Computed values

With DFT-PBE, we obtain for intermetallic PdCd3 (Pm-3m, no. 221) a V/N of 19.1 Å^3/atom.
With GFN1-xTB (tight binding), we obtain for Pb2SeTe (P2/m) (P4/mmm order) a V/N of 28.3 Å^3/atom.